Simulation summary

According to RPA, on RPBE's structures, BaIn2(011) (space group Imma, no. 74) (sites: 1) has an adsorption energy ΔE_ads of O at the random-phase approximation (RPA) level of -0.61 eV.
According to r2SCAN0, antipolar orthorhombic zirconium(IV) oxide has a magnetic moment per atom of 0.00 μ_B/atom.